First-principles data

In2PAs (Pm)
functional: PBEsol
D$_{calc}$: 5.207 g/cm^3
average nearest-neighbor distance ⟨d$_{NN}$⟩: 2.574 Å
unit cell dimension a: 7.324 Å
b: 4.229 Å
unit-cell parameter c: 10.36 Å
angle β between the conventional lattice vectors a and c: 90.02 degrees

Pb₄AsTe₂Br (P1̄, No. 2), P-1 order
functional: PBE
D$_{calc}$: 7.616 g/cm^3
average nearest-neighbor distance ⟨d$_{NN}$⟩: 3.073 Å
unit cell dimension a: 7.967 Å
b: 9.056 Å
unit-cell parameter c: 9.142 Å

ordered InP$_{0.875}$As$_{0.125}$ (R3)
functional: PBEsol
D$_{calc}$: 5.381 g/cm^3
average nearest-neighbor distance ⟨d$_{NN}$⟩: 2.539 Å
unit cell dimension a: 10.19 Å
unit-cell parameter c: 12.46 Å
average nearest-neighbor distance at the 4-coordinate In site: 2.581 Å

ordered NbAs$_{0.25}$P$_{0.75}$ (Cc), Cc order with 50% unlike pairs
functional: PBEsol
D$_{calc}$: 7.028 g/cm^3
average nearest-neighbor distance ⟨d$_{NN}$⟩: 2.526 Å
unit cell dimension a: 9.475 Å
b: 9.475 Å
unit-cell parameter c: 6.154 Å
angle β between the conventional lattice vectors a and c: 112.7 degrees

Al$_2$CoRu (P4/mmm)
functional: PBEsol
D$_{calc}$: 7.224 g/cm^3
average nearest-neighbor distance ⟨d$_{NN}$⟩: 2.505 Å
unit cell dimension a: 2.913 Å
unit-cell parameter c: 5.795 Å
average nearest-neighbor distance at the 8-coordinate Co site: 2.492 Å

ClKO$_4$ (I4$_1$/a)
functional: PBEsol
D$_{calc}$: 2.546 g/cm^3
average nearest-neighbor distance ⟨d$_{NN}$⟩: 1.693 Å
unit cell dimension a: 5.248 Å
unit-cell parameter c: 13.12 Å
average nearest-neighbor distance at the 4-coordinate Cl site: 1.462 Å
experimental value: ClKO4 (orthorhombic, Pnma): density 2.524 g/cm³ (284 K, printed as specific gravity)

cesium silver indium bromide (P4/mmm)
functional: PBEsol
D$_{calc}$: 4.881 g/cm^3
average nearest-neighbor distance ⟨d$_{NN}$⟩: 2.899 Å
unit cell dimension a: 5.459 Å
unit-cell parameter c: 11.05 Å
average nearest-neighbor distance at the 6-coordinate In site: 2.701 Å

GeHfMg$_4$O$_8$ (P3m1)
functional: PBE
D$_{calc}$: 4.729 g/cm^3
average nearest-neighbor distance ⟨d$_{NN}$⟩: 1.917 Å
unit cell dimension a: 6.110 Å
unit-cell parameter c: 5.172 Å
average nearest-neighbor distance at the 4-coordinate Hf site: 1.957 Å

Bi$_2$O$_6$PbZr (R3), R3 order with 20% unlike pairs
functional: LDA
D$_{calc}$: 8.816 g/cm^3
average nearest-neighbor distance ⟨d$_{NN}$⟩: 2.186 Å
unit cell dimension a: 5.866 Å
unit-cell parameter c: 30.81 Å

Ag$_4$AuCd$_2$Pd (R-3m)
functional: PBE
D$_{calc}$: 10.95 g/cm^3
average nearest-neighbor distance ⟨d$_{NN}$⟩: 2.847 Å
unit cell dimension a: 4.680 Å
unit-cell parameter c: 23.03 Å
average nearest-neighbor distance at the 8-coordinate Au site: 2.872 Å

YInGaN3 (C2/m)
functional: PBEsol
D$_{calc}$: 7.093 g/cm^3
average nearest-neighbor distance ⟨d$_{NN}$⟩: 2.185 Å
unit cell dimension a: 14.18 Å
b: 3.313 Å
unit-cell parameter c: 6.487 Å
angle β between the conventional lattice vectors a and c: 104.1 degrees

HfS$_8$VZr$_2$ (P3m1)
functional: rev-vdW-DF2
D$_{calc}$: 4.411 g/cm^3
average nearest-neighbor distance ⟨d$_{NN}$⟩: 2.515 Å
unit cell dimension a: 3.562 Å
unit-cell parameter c: 22.90 Å
average nearest-neighbor distance at the 6-coordinate V site: 2.433 Å

CGeSnV (P3m1)
functional: PBEsol
D$_{calc}$: 5.951 g/cm^3
average nearest-neighbor distance ⟨d$_{NN}$⟩: 2.120 Å
unit cell dimension a: 3.423 Å
unit-cell parameter c: 6.992 Å
mean first-shell distance at the V site: 1.908 Å

Sb$_2$Sc$_2$SeTe$_5$ (Cm)
functional: PBE+D3(BJ)
D$_{calc}$: 6.467 g/cm^3
average nearest-neighbor distance ⟨d$_{NN}$⟩: 2.870 Å
unit cell dimension a: 14.56 Å
b: 3.982 Å
unit-cell parameter c: 9.305 Å
angle β between the conventional lattice vectors a and c: 91.14 degrees

In2Cu (Fm-3m), +0.8% uniaxial strain along [001]
functional: PBEsol
D$_{calc}$: 7.901 g/cm^3
average nearest-neighbor distance ⟨d$_{NN}$⟩: 2.715 Å
shortest In–neighbor distance in the first coordination shell: 2.715 Å
d$_{max}$ from In to its first coordination shell: 2.715 Å
average strain perpendicular to the loading direction: -0.188 %

Pb2NbTiO6 (P4/mmm)
functional: PBE
D$_{calc}$: 8.262 g/cm^3
average nearest-neighbor distance ⟨d$_{NN}$⟩: 2.156 Å
unit cell dimension a: 4.031 Å
unit-cell parameter c: 8.056 Å
average nearest-neighbor distance at the 6-coordinate Nb site: 2.020 Å

ordered CdS$_{0.5}$Se$_{0.5}$ (Cm)
functional: PBE
D$_{calc}$: 5.007 g/cm^3
average nearest-neighbor distance ⟨d$_{NN}$⟩: 2.597 Å

Be$_3$SSe$_5$Zn$_3$ (P3m1)
functional: PBEsol
D$_{calc}$: 4.700 g/cm^3
average nearest-neighbor distance ⟨d$_{NN}$⟩: 2.279 Å
unit cell dimension a: 3.765 Å
unit-cell parameter c: 18.71 Å
average nearest-neighbor distance at the 4-coordinate Be site: 2.271 Å

Cu$_3$Mg$_3$P$_4$ (P-43m)
functional: PBE
D$_{calc}$: 3.546 g/cm^3
average nearest-neighbor distance ⟨d$_{NN}$⟩: 2.427 Å
unit cell dimension a: 5.661 Å
average nearest-neighbor distance at the 6-coordinate P site: 2.471 Å

Pb4MgSnTe6 (P-3m1)
functional: PBE
D$_{calc}$: 7.168 g/cm^3
average nearest-neighbor distance ⟨d$_{NN}$⟩: 3.198 Å
unit cell dimension a: 4.554 Å
unit-cell parameter c: 22.41 Å
average nearest-neighbor distance at the 6-coordinate Mg site: 3.067 Å

Ga$_3$P$_2$Sb (P3m1)
functional: LDA
D$_{calc}$: 4.892 g/cm^3
average nearest-neighbor distance ⟨d$_{NN}$⟩: 2.376 Å
unit cell dimension a: 3.973 Å
unit-cell parameter c: 9.758 Å
average nearest-neighbor distance at the 4-coordinate Ga site: 2.439 Å

MoVP2 (Imm2)
functional: PBE
D$_{calc}$: 6.194 g/cm^3
average nearest-neighbor distance ⟨d$_{NN}$⟩: 2.424 Å
unit cell dimension a: 3.195 Å
b: 3.214 Å
unit-cell parameter c: 10.90 Å
average nearest-neighbor distance at the 6-coordinate Mo site: 2.458 Å

potassium aluminate (Fd-3m)
functional: PBE
D$_{calc}$: 2.481 g/cm^3
average nearest-neighbor distance ⟨d$_{NN}$⟩: 2.146 Å
unit cell dimension a: 8.068 Å
average nearest-neighbor distance at the 20-coordinate K site: 3.404 Å
experimental value: a = 7.69 Å (cubic, high-cristobalite related)

potassium triiodide (I4/mmm)
functional: PBEsol
D$_{calc}$: 4.299 g/cm^3
average nearest-neighbor distance ⟨d$_{NN}$⟩: 3.265 Å
unit cell dimension a: 4.617 Å
unit-cell parameter c: 15.21 Å
average nearest-neighbor distance at the 4-coordinate K site: 3.265 Å